Calculated properties

At the r2SCAN+rVV10 level, initially unpassivated AlN(101̄0) with chlorine adsorbed to an areal density of 2.2 atoms/nm² (surface area of 0.93 nm² per cell) (remark: from a provisional projection) shows a mean Cl-Al ICOHP (added Cl bonded to 1 Al and 1 N) of -2.31 eV, a mean Cl-Al bond order ICOBI (added Cl bonded to 1 Al and 1 N) of 0.29, a mean Cl-N ICOHP (added Cl bonded to 1 Al and 1 N) of -6.55 eV and a mean Cl-N bond order ICOBI (added Cl bonded to 1 Al and 1 N) of 0.95.
At the r2SCAN+rVV10 level, Cl-substituted hydroxylated α-Al₂O₃(0001), initially 15.3 bridging OH per nm², with 15.3 per nm² of them replaced by Cl (surface area of 1.37 nm² per cell) (remark: a rebuilt layer, which a real surface needn't reach; from a provisional projection) shows an ICOHP(Cl-Al), mean for added Cl bonded to 2 Al of -4.55 eV and a mean Cl-Al bond order (ICOBI) for added Cl bonded to 2 Al of 0.51.